At the DD-PBE0 level, one added water molecule (whole or as two hydroxyls) in amorphous In-Ga oxide (In:Ga = 1:5) (at a site beside a void where it rests at charge 0 as two hydroxyls, with O bonded to Ga at 1.89 Å, In at 2.20 Å, Ga at 2.26 Å, and O bonded to Ga at 1.93 Å, Ga at 1.94 Å) (remark: a learned potential made the glass; not checked against measurements, and a related check on crystals missed; one site in one model) shows an energy as two hydroxyls less that as the whole molecule of -0.65 eV. At the B2GP-PLYP-D3(BJ)//ωB97X-D3(BJ) level, gaseous RuH2Cl⁺ (quintet, rearranged, cation of: chlorodihydridoruthenium) (remark: a ground state's spin is unsure) shows an electronic energy of the triplet relative to the quintet of 0.28 eV. At the r²SCAN+rVV10 level, the reaction Hf(NMe2)4 → C8H23HfN4* + H* (by C-H scission; Hf(NMe2)4 = tetrakis(dimethylamido)hafnium) at a full inhibitor layer of ethanol (bound by EtOH → C2H5O* + ½ H2; 5.9 per nm²), less one molecule per cell, on bare molybdenum(110) (1.54 nm² cell) (remark: the reference layer relaxed to a lower form) shows a Bader charge of the reacting Mo atom at the transition state of 0.19 e, a Bader charge of the reacting C atom at the transition state of 0.24 e and a Bader charge of the reacting H atom at the transition state of -0.21 e. According to r²SCAN+rVV10, an α-In2Se3-type monolayer of In2S3 at the transition state of uniform reversal with its dipole opposite to the polar form's (the polar form is taken with its fourfold metal below and sixfold above, in an applied vertical field D/ε0, positive upward, atoms held fixed) (remark: not checked against measurements) has an energy relative to its polar form at 2 V/nm of -16.88 meV per 5-atom cell. According to ωB97M-V//ωB97X-D3(BJ), the gas-phase reaction POI⁻ → PO + I⁻ (remark: not checked against measurements) has a dissociation energy at 0 K of 1.05 eV. At the transition-state theory on HSE06-D3(BJ)//r²SCAN+rVV10 level, the reaction [C4H9O3P]H* + MoCl5 → [C4H9O3P]MoCl4* + HCl at a full inhibitor layer of butylphosphonic acid (bound by BuPO3H2 + OH* → PC4H10O3* + H2O; 1.4 per nm²) on native oxide of tungsten, modeled as amorphous WO3 with 4.1 OH per nm² (1.46 nm² cell, gas at 10 Pa) (remark: not checked against measurements; no saddle was found; one patch of a glass that a learned potential made; the products lie above the transition state; with estimated vibrations) shows a log10 of the reaction probability per collision (400 °C) of -2.2. At the a collision-limit estimate on ωB97M(2)//PBE0-D3(BJ) level, the gas-phase reaction GeCl3(OMe) → GeCl3 + OMe (remark: not checked against measurements) shows a log10 of an upper bound on the high-pressure rate constant in s⁻¹ (200 °C) of -21.5, a log10 of an upper bound on the high-pressure rate constant in s⁻¹ (300 °C) of -14.5 and a log10 of an upper bound on the high-pressure rate constant in s⁻¹ (400 °C) of -9.6. At the r²SCAN + Boltzmann transport with a constant mean free path level, YRuGa3 (Pm-3m) (r2SCAN structure) (remark: not checked against measurements) shows a transverse orbital magnetoresistance Δρ/ρ (averaged over three axes, with field times mean free path at 100 T nm) of 2.3 %, a transverse orbital magnetoresistance Δρ/ρ (averaged over three axes, with field times mean free path at 1000 T nm) of 48 %, a longitudinal orbital magnetoresistance Δρ/ρ (averaged over three axes, with field times mean free path at 100 T nm) of 0.86 % and a longitudinal orbital magnetoresistance Δρ/ρ (averaged over three axes, with field times mean free path at 1000 T nm) of 12 %.